When holes in Ca$_{2}$Ag$_{3}$AsO$_{6}$ (No. 12) is calculated with HSE06 + SOC, the (S²σ/τ)_max at T = 300 K is 13 ×10¹⁰ W/(m K² s), the (S²σ/τ)_max at T = 600 K is 36 ×10¹⁰ W/(m K² s) and the (S²σ/τ)_max at T = 900 K is 54 ×10¹⁰ W/(m K² s).